Task: estimate the r²SCAN+rVV10 result for a C atom (bonded to 2 O and C, and to O of the surface) of intact adsorbed CF3COOH on clean α-Al2O3(0001) (adsorption density 0.73 nm⁻²) (remark: at best metastable, as a reacted form is lower; a bond of the surface opens).
Answer: bond length C-O 1.35 Å, bond length C-C 1.56 Å, bond length C-O (to the surface) 1.53 Å and height above the adsorbate-free surface's top heavy atom 1.7 Å

Task: estimate the rev-vdW-DF2 result for gaseous Cu2(iPr-guan)2 in the saturated vapor over solid Cu2(iPr-guan)2 (molecular solid, space group C2221, 2 formula units in the primitive cell) (remark: this method missed its lab check on differences between like compounds; melting and decomposition are ignored; this method overstates metal-organics' vapor pressures, on average over tenfold; this functional's sublimation energies depend on the pseudopotentials).
Answer: mole fraction (at the temperature where the vapor pressure is 1 Torr) 1

Task: estimate the r²SCAN with semicore states result for an In atom (bonded to 5 O at 2.07 to 2.21 Å) in a-InGaZnO4 (low density, 5.24 g/cc) (pristine structure from quench run 1) (remark: such values missed their lab check, which had only other elements; a learned potential made the glass).
Answer: quadrupole coupling C_Q of ¹¹⁵In 310 MHz

Task: estimate the ωB97M-V//ωB97X-D3(BJ) result for the gas-phase dissociation MoCpH2 → MoH2 + Cp (remark: not checked against measurements).
Answer: bond dissociation energy at 0 K 3.50 eV

Task: estimate the CCSD(T)//ωB97X-D3(BJ) result for the gas-phase dissociative electron attachment e⁻ + YMe2 → YMe + CH3⁻ (remark: not checked against measurements).
Answer: thermochemical threshold energy at 0 K 2.19 eV

Q: What does r²SCAN-D4/SMD//B3LYP-D4 give for the Si-N cleavage reaction in silicon nitride wet etching by aqueous NH2O⁻ (model cluster Si(OH)3-N(SiH3)2) (3 added explicit waters, c(etchant) = 1 mol/L, along the associative path) (remark: this method missed its lab check)?
A: The Gibbs energy of the reactant complex relative to the separated reactants (25 °C) is -33.2 kJ/mol, the Gibbs energy of the first transition state relative to the separated reactants (Si-O forms, 25 °C) is 10.7 kJ/mol, the Gibbs energy of the intermediate relative to the separated reactants (adduct, 25 °C) is -4.0 kJ/mol, the Gibbs energy of the second transition state relative to the separated reactants (Si-N breaks, 25 °C) is 37.8 kJ/mol and the Gibbs energy of the product complex relative to the separated reactants (25 °C) is -42.3 kJ/mol.

Q: What does DD-PBE0 on HSE06 geometries give for Cu at a substitutional site (Cu_C) in diamond (carbon) (charge -1, spin 1, about C2v symmetry, nucleus: C with 4 C at 1.50 to 1.56 Å, 2.61 Å from the atom with the most spin, mean of 4 alike)?
A: The isotropic ¹³C hyperfine coupling a is -6.91 MHz, the axial ¹³C hyperfine coupling b (A∥ = a + 2b) is 0.71 MHz and the net spin on the atom (in its Voronoi cell) is 0.001 electrons.

Task: estimate the harmonic transition-state theory on optB88-vdW//rev-vdW-DF2 result for the reaction MoBr4* → MoBr3* + Br* on Mo(110) precovered with 8.0 N per nm² (1.12 nm² cell) (remark: the same calculation in rev-vdW-DF2 missed its lab check on clean surfaces' barriers; an adsorbed state may be short-lived; the saddle has no imaginary mode on a rigid slab; the layer rearranges into a higher form than its reference, and a lower one may exist).
Answer: log10 of the backward rate constant in s⁻¹ (300 °C, per site at unit coverages) 6.7

Q: What does r2SCAN meta-GGA give for Al substituting for Ru at the coincidence interface of RuAl(110) with Ta-terminated WC-type TaN(0001) (one antisite atom per 1.51 nm², matched at 6:10 surface cells, rotated by 24.7°, TaN strained by 1.6% and -0.5%) (remark: not checked against measurements; an idealized interface, with no sites tried inside the TaN; the host has moments that may be an artifact; the conductor would break within itself first)?
A: The free-surface segregation energy from a substitutional site in bulk RuAl (negative if bound) (antisite atom on the RuAl fracture surface) is -1.17 eV.

Task: estimate the harmonic transition-state theory on rev-vdW-DF2 result for the reaction Ir(Me-amd)(CO)2* + O* → Ir(Me-amd)(CO)* + CO2* on Ir(111) (Me-amd: N,N'-dimethylacetamidinate) (remark: this method missed its lab check on barriers).
Answer: log10 of the forward rate constant in s⁻¹ (200 °C, per site at unit coverages) -3.8, log10 of the forward rate constant in s⁻¹ (300 °C, per site at unit coverages) -1.0, log10 of the forward rate constant in s⁻¹ (400 °C, per site at unit coverages) 0.9 and log10 of the backward rate constant in s⁻¹ (300 °C, per site at unit coverages) 3.2

Q: What does HSE06 hybrid DFT give for an O vacancy with added F near the interface of amorphous HfO2 on amorphous In2O3 (0.0 Å into the amorphous HfO2 from interface 1) (remark: one site in one model; a lower structure may be missing; not checked against measurements)?
A: The passivation reaction energy (negative if exothermic) exchanging atoms with F2 molecules (Fermi level at mid-gap of amorphous In2O3) is -3.20 eV and the passivation reaction energy (negative if exothermic) from HF, releasing 1/2 H2 (Fermi level at mid-gap of amorphous In2O3) is -0.30 eV.

Q: What does r²SCAN+rVV10 give for the reaction O-H* + SiMe3(OEt) → O-SiMe2(OEt)* + CH4 (first ligand exchange) on α-cristobalite SiO2(101) with 4.9 single silanols per nm² (1.63 nm² cell)?
A: The Bader charge of the reacting O atom at the transition state is -1.57 e, the Bader charge of the reacting H atom at the transition state is 0.44 e, the Bader charge of the reacting Si atom at the transition state is 3.05 e and the Bader charge of the reacting C atom at the transition state is -0.64 e.

Q: What does a collision-limit estimate on PBE0-D3(BJ) give for the gas-phase reaction GaH(NMe2)2 → Ga(NMe2)2 + H (remark: not checked against measurements)?
A: The log10 of an upper bound on the high-pressure rate constant in s⁻¹ (200 °C) is -19.6, the log10 of an upper bound on the high-pressure rate constant in s⁻¹ (300 °C) is -13.2 and the log10 of an upper bound on the high-pressure rate constant in s⁻¹ (400 °C) is -8.8.

Task: estimate the harmonic transition-state theory on r²SCAN+rVV10//rev-vdW-DF2 result for the bond scission of adsorbed CH3OH that gives CH3O* and H* on ruthenium (0001) (remark: the same calculation in rev-vdW-DF2 missed its lab check on barriers).
Answer: log10 of the forward rate constant in s⁻¹ (200 °C) 6.4, log10 of the forward rate constant in s⁻¹ (300 °C) 7.5, log10 of the forward rate constant in s⁻¹ (400 °C) 8.3, log10 of the backward rate constant in s⁻¹ (300 °C, per site at unit coverages) 0.5 and log10 of the reaction probability per collision from the gas (300 °C) -1.0

Task: estimate the r²SCAN molecular dynamics result for one impact of a neutral 35 eV Ar atom on p(2×2) asymmetric-dimer model of clean Si(100) (incidence: normal, aim offset: 0.1 Å from the highest Si, impact parameters: 0.10 Å (Si, top) and 1.82 Å (Si, 1.4 Å below top), slab: 0 K, depth origin: highest host atom (negative = above)) (remark: one trajectory, not a mean).
Answer: depth of the projectile (at 81.6 fs) -0.11 Å, depth of the projectile (at 162.9 fs) 0.30 Å, depth of the projectile (at 240 fs) -0.08 Å, depth of the projectile (at 296.8 fs) -1.08 Å and depth of the projectile (at 350.8 fs) -2.25 Å

Q: What does harmonic transition-state theory on rev-vdW-DF2 give for the reaction Rh(Cp)* + O* → Rh* + cyclo[CH(O)CHCHCHCH]* on Rh(211) (remark: this method missed its lab check on barriers; the saddle is only one stage's, and another may be higher; a much lower path may exist; DFT didn't follow the whole path)?
A: The log10 of the forward rate constant in s⁻¹ (200 °C, per site at unit coverages) is -11.0, the log10 of the forward rate constant in s⁻¹ (300 °C, per site at unit coverages) is -6.8, the log10 of the forward rate constant in s⁻¹ (400 °C, per site at unit coverages) is -3.8 and the log10 of the backward rate constant in s⁻¹ (300 °C, per site at unit coverages) is 3.1.